formula  system  theory  remark  isotropic component of the ¹⁷⁷Hf hyperfine tensor [MHz]  dipolar ¹⁷⁷Hf hyperfine coupling constant T (A∥ = a_iso + 2T) [MHz]
monoclinic hafnium oxide  W_Hf–Zr_Hf complex, charge 0, spin 1, about C1 symmetry, nucleus: Hf with 7 O at 2.04 to 2.25 Å, 3.42 Å from the atom with the most spin  r2SCAN on HSE06 geometries  hardly checked against measurements for such a metal; the isotropic part lacks core polarization  8.21  0.24